Calculated properties

| Formula | Space group | Method | Calculated smallest valence-to-conduction band separation at the same k-point [eV] |
|---|---|---|---|
| NaSbP₂Se₆ | P2₁ | HSE06 | 2.46 |
| SrLaAgBr₆ | P-6 | r²SCAN | 3.47 |